perovskite SrTiO3 supercell of 4 formula units with 1 Sr replaced by Bi and another 1 by Li, lowest in energy of the configurations tested, no applied stress, space group Pm, referred to pseudocubic axes a ≤ b ≤ c by LDA (remark: not checked against measurements; the cell is polar, so this may be a frozen ferroelectric's response; omits the quantum motion that keeps real SrTiO3 non-polar; includes local shifts around the defects) → ionic polarization from formal charges 40.0 μC/cm²
perovskite PbTiO3, (001) film at 0% biaxial strain, space group Amm2, pseudocubic axes a ≤ b by PBEsol (remark: not checked against measurements; the cell is polar, so this may be a frozen ferroelectric's response) → ionic polarization from formal charges 45.7 μC/cm²
perovskite NaNbO3, stress-free, space group Cc, pseudocubic axes a ≤ b ≤ c by r2SCAN+rVV10 (remark: not checked against measurements; functionals give different space groups; the cell is polar, so this may be a frozen ferroelectric's response) → ionic polarization from formal charges 39.4 μC/cm²
anatase TiO2 co-doped with 1 La and 1 Ta on Ti sites per 8 formula units, lowest in energy of the arrangements tried, cell shape and volume relaxed, space group P1, parent anatase cell axes with a ≤ b by r2SCAN+rVV10 (remark: not checked against measurements; the cell is polar, so this may be a frozen ferroelectric's response; includes local shifts around the defects) → ionic polarization from formal charges 6.4 μC/cm²
perovskite-type SrTiO3 in which tantalum replaces 1 of the titanium atoms and nitrogen replaces 1 of the oxygen atoms in 4 formula units, lowest-energy configuration found, zero stress, space group P4, pseudocubic axes with a ≤ b ≤ c by LDA (remark: not checked against measurements; the cell is polar, so this may be a frozen ferroelectric's response; omits the quantum motion that keeps real SrTiO3 non-polar; includes local shifts around the defects) → ionic polarization from formal charges 6.4 μC/cm²
rutile TiO2 with 1 Mg for Ti and 1 O vacancy in 8 formula units, lowest arrangement found, stress-free, space group Cm, the ideal rutile cell's axes a ≤ b by LDA (remark: not checked against measurements; the cell is polar, so this may be a frozen ferroelectric's response; undoped rutile TiO2 comes out much too soft; includes local shifts around the defects) → ionic polarization from formal charges 15.5 μC/cm²
Ta-doped rutile TiO2 (4 Ta on Ti sites and 1 Ti vacancy per 16 formula units), space group F222, lowest-energy configuration sampled, fully relaxed at zero pressure, a ≤ b in the parent rutile frame by LDA (remark: not checked against measurements; the rutile cell can't hold a distortion that may lower it; functionals disagree on whether it's polar; undoped rutile TiO2 comes out much too soft; includes local shifts around the defects) → ionic polarization from formal charges 0.0 μC/cm²
TiO2/SnO2 superlattice (rutile phase, (100) stacking), m = 5 and n = 1 cation layers, stress σ = 0, SG P2/m, parent rutile basis by LDA (remark: not checked against measurements; the rutile cell can't hold a distortion that may lower it; functionals disagree on whether it's polar; undoped rutile TiO2 comes out much too soft) → ionic polarization from formal charges 0.0 μC/cm²